{"compound": "hydroxylated m-ZrO2(-111) with 4.5 bridging OH/nm²", "system": "reaction O-H* + HfCl4 → O-HfCl3* + HCl at a full inhibitor layer of butylphosphonic acid (bound by BuPO3H2 + OH* → PC4H10O3* + H2O; 4.5 per nm²), less one molecule per cell,, 1.33 nm² periodic slab model", "method": "HSE06-D3(BJ)//r2SCAN+rVV10", "remark": "not checked against measurements; other bonds change too; the reference layer relaxed to a lower form", "reaction energy before product desorption, relative to the separated reactants [eV]": -0.23}
{"compound": "reaction Ru(Me-amd)* → Ru(CH3NC(CH3)NCH2)* + H* on Ru/Si-terminated CsCl-type RuSi(110)", "system": "Me-amd: N,N'-dimethylacetamidinate", "method": "r2SCAN+rVV10//rev-vdW-DF2", "remark": "this method puts whole depositions too far uphill", "energy of reaction with all species adsorbed separately [eV]": 0.01}